DFT results

According to rev-vdW-DF2, In2B2N3As in P-6m2, hexagonal has a V/N of 13.5 Å3/atom.